Calculated properties

r²SCAN predicts that an O vacancy with added 2 H near the interface of HfO2/SiO2 on Si(001) (model 2) (0.0 Å into the Si from interface 1, the upper (001) face of Si against SiO2) (remark: one site in one model; this method missed its lab check) has a r(Si-H) at charge 0 of 1.489 Å, a harmonic wavenumber of the Si-H stretching vibration for charge state 0 of 2154 1/cm, a Si-H stretching-mode wavenumber including anharmonicity, charge state 0 of 2074 1/cm, a harmonic Si–D stretching frequency, charge state 0 of 1550 1/cm and an anharmonic ν(Si-D), q = 0 of 1508 1/cm.